Computed values

Compound	System	Theory	Remark	log10(k$_{rev}$/s⁻¹) at 300 °C, per site at unit coverages
Ru(CO)$_{5}$(ads) → Ru(CO)$_{4}$(ads) + CO(ads) on Ru(0001)	-	harmonic transition-state theory on rev-vdW-DF2	this method missed its lab check on barriers; it probably has a faster way to split; a reactant or product has no intact minimum	10.1
HCOOH* → CHOH* + O* on Mo(110) precovered with 5.3 Cl/nm²	in-plane cell area 1.12 nm²	harmonic transition-state theory on optB88-vdW//rev-vdW-DF2	the same calculation in rev-vdW-DF2 missed its lab check on clean surfaces' barriers; the barrier may be too high, as the path starts above the reactants' lowest state; the layer rearranges into a higher form than its reference, and a lower one may exist	1.1
bond scission of adsorbed SiH$_{2}$Cl that gives SiH$_{2}$* and Cl* on rhodium (211)	-	harmonic transition-state theory on RPBE//rev-vdW-DF2	-	7.4
scission of SiFI* into SiI* and F* on the (011) face of IrSi terminated by Si (axes b < a < c)	-	harmonic transition-state theory on r²SCAN+rVV10//rev-vdW-DF2	the same calculation in rev-vdW-DF2 missed its lab check on barriers; an adsorbate has partly split	8.4